Computed values

According to optB86b-vdW, alpha-anhydrous magnesium chloride has a magnetic moment of 0.00 μB/atom.

At the r2SCAN+rVV10 level, TbOBr [P4/nmm, tetragonal] (remark: 4f moments left out) shows a magnetic moment of 0.00 μB/atom.

According to r2SCAN meta-GGA, CaHfSiO5 [C2/c, monoclinic] has a magnetic moment of 0.00 μB/atom.

According to GGA-PBEsol, Ba2Hg2InSn intermetallic [P-6m2, hexagonal] has a magnetic moment of 0.00 μB/atom.

At the vdW-DF3-opt2 level, the zirconium palladium indium antimonide Zr2Pd2InSb [I-42d, tetragonal] shows a magnetic moment of 0.00 μB/atom.

At the r2SCAN meta-GGA level, CdHTeF [P63] shows a magnetic moment of 0.00 μB/atom.

According to r2SCAN+rVV10, Ta2HS4 [P-6m2, hexagonal] (remark: the magnetic order is undecided) has a magnetic moment of 0.10 μB/atom.

According to r2SCAN+rVV10, the calcium nickel nitride Ca4Ni5N5 [P4/m, tetragonal] has a magnetic moment of 0.00 μB/atom.

According to r2SCAN meta-GGA, the lithium manganese nitride LiMn3N [Pm-3m, cubic] has a magnetic moment of 0.00 μB/atom.

At the r2SCAN meta-GGA level, the cesium indium molybdenum oxide CsInMo2O8 [P-3, trigonal] shows a magnetic moment of 0.00 μB/atom.

According to r2SCAN meta-GGA, Rb3TlF6 [R-3] has a magnetic moment of 0.00 μB/atom.

At the r2SCAN+rVV10 level, MgAl2SiAs4 [I-4, tetragonal] shows a magnetic moment of 0.00 μB/atom.

According to GGA-PBE, the lithium beryllium boride Li2BeB [P-3m1, trigonal] has a magnetic moment of 0.00 μB/atom.

According to r2SCAN+rVV10, RbIBrCl [P21/m, monoclinic] has a magnetic moment of 0.00 μB/atom.

According to rev-vdW-DF2, the calcium tin iodide CaSnI4 [Pmm2, orthorhombic] has a magnetic moment of 0.00 μB/atom.

At the r2SCAN meta-GGA level, KAlSn intermetallic [P63/mmc, hexagonal] shows a magnetic moment of 0.00 μB/atom.

At the r2SCAN+rVV10 level, the calcium tin sulfide CaSnS2 [R-3m, rhombohedral] shows a magnetic moment of 0.00 μB/atom.

At the r2SCAN+rVV10 level, rhombohedral dibismuth tritelluride [R-3m, rhombohedral] shows a magnetic moment of 0.00 μB/atom.

According to r2SCAN meta-GGA, the magnesium thallium hydride MgTlH3 [Pm-3m, cubic] has a magnetic moment of 0.00 μB/atom.

According to r2SCAN meta-GGA, rubidium hydride [P63/mmc, hexagonal] has a magnetic moment of 0.00 μB/atom.

According to r2SCAN meta-GGA, the barium molybdenum osmium phosphide BaMoOsP2 [I-4m2, tetragonal] has a magnetic moment of 0.00 μB/atom.

According to r2SCAN meta-GGA, Ca4Sb3 [I-43d] has a magnetic moment of 0.00 μB/atom.

According to r2SCAN meta-GGA, titanium disulphide [P-3m1, trigonal] has a magnetic moment of 0.00 μB/atom.

At the r2SCAN meta-GGA level, the scandium tin tantalum oxide ScSn2TaO6 [R3m, rhombohedral] shows a magnetic moment of 0.00 μB/atom.

According to r2SCAN+rVV10, stannic sulfide [Ibam, orthorhombic] has a magnetic moment of 0.00 μB/atom.

At the r2SCAN+rVV10 level, MgRhH [P4/mmm] shows a magnetic moment of 0.00 μB/atom.

At the r2SCAN+U level, pyrophanite (MnTiO3) [R-3] shows a magnetic moment of 0.00 μB/atom.

At the r2SCAN+U level, the zinc iron oxide ZnFe6O7 [C2, monoclinic] shows a magnetic moment of 0.00 μB/atom.

At the r2SCAN meta-GGA level, Ca5Sb2As6 [C2/m, monoclinic] shows a magnetic moment of 0.00 μB/atom.

At the r2SCAN meta-GGA level, AsH3 [R3m] shows a magnetic moment of 0.00 μB/atom.

According to r2SCAN meta-GGA, the rubidium aluminum bromide RbAlBr3 [P21/c, monoclinic] has a magnetic moment of 0.00 μB/atom.

According to r2SCAN+rVV10, thallium tetrachlorozincate [P21/c, monoclinic] has a magnetic moment of 0.00 μB/atom.